Simulation summary

SnGeSeTe [Cc], (010) surface, 8.4 Å film by HSE06 → calculated smallest direct gap 1.030 eV
SbAsSe [C2/m] by r2SCAN+D3(BJ) → lattice constant a 5.732 Å, lattice constant b 5.574 Å, lattice constant c 9.943 Å, density 5.764 g/cm³, mean distance to the nearest neighbour 2.571 Å, mean distance from Sb to its 5 nearest neighbours 2.844 Å
AuCu₂InSn₄ [P3̄m1] by SCAN → density of states within about 0.4 eV of the Fermi level 0.398 states/eV per atom
Co₃NiSiGe [Pmn2₁], neutral Ni_Co defect (next to 5 Co, 3 Ge, 3 Ni and 2 Si), relative to the pure elements, supercell of 24 atoms by r2SCAN+rVV10 → formation energy -0.20 eV
hexagonal Y₃Ge₅ [P6̄2c] by N12 → density of states within about 0.4 eV of the Fermi level 0.327 states/eV per atom
HfTiSSe₃ [Pm], two-dimensional (2D) nanosheet, 3-layer by HISS+SOC → calculated band gap 0.73 eV
(0 0 1)-oriented Ag₂Cu₅ surface [I4/mmm], film thickness 11.9 Å by LDA → density of states within about 0.2 eV of the Fermi level 0.304 states/eV per atom
(1 0 0)-oriented LaAg₃Al surface [I4mm], film thickness 4.3 Å by PET-OMAD-S (machine-learned potential) → surface energy 0.97 J/m²
V6Co5Ir [Immm] by r²SCAN → formation energy -0.24 eV per atom
(1 1 0)-oriented Ti₃FeIr₂ surface [P4/mmm], film thickness 4.1 Å by r2SCAN+rVV10 → density of states within about 0.2 eV of the Fermi level 1.011 states/eV per atom, spin polarisation near the Fermi level -9.52 %, largest spin moment on one atom 2.728 μB
Co₂Pt₂NiAl, film with its surfaces parallel to the (010) planes, film thickness ~7 Å, plane indexed on the ordered lattice, Ru replacing the outermost Al atoms by HSE06 → calculated band gap 0.00 eV
Pt₂ZnGa₂ [P3̄m1], Cu_Zn defect, 1-in-6 replacement by HSE12s → density of states within about 0.4 eV of the Fermi level 0.274 states/eV per atom
Zn2PAt [I-42d] by mBEEF → mean electron effective mass 0.12 electron masses
M-type gadolinium tantalate [C2/c], Ir_Ta defect, 1-in-4 replacement by r²SCAN → net spin moment of the cell 30 μB, largest spin moment on one atom 6.940 μB
(112̄0)-oriented BaSrZnAl surface [R3m], film thickness 4.5 Å by HSE12 (remark: doubtful: it includes the strain energy of another functional's geometry) → surface energy 0.54 J/m²
Ta3Ru [Fm-3m], neutral Ta-on-Ru antisite, 32-atom cell, Ru-rich by TM (remark: doubtful: it includes the strain energy of another functional's geometry) → formation energy 0.71 eV